Calculated properties

compound, symmetry, theory, formation energy [eV/atom]
InGaNAs, Pmm2, GGA-PBEsol, -0.06